formula & case & functional & remark & O-Al distance at the transition state (a bond that the reaction forms) [Å] & H-F distance at the transition state (a bond that the reaction forms) [Å] & H-O distance at the transition state (a bond that the reaction breaks) [Å] & lower bound on the transition state's imaginary frequency [cm-1] \\
\hline
AlN(0001) at θ(F) = 0.75 ML with respect to top-layer Al & ligand transfer F* + Hacac → acac* + HF, which hands acac to a top Al atom (originally bonded to 3 N and 3 F), 1.33 nm² slab cell & r2SCAN+rVV10 & the polar slab has an unscreened field & 1.75 & 0.98 & 1.76 & 536 \\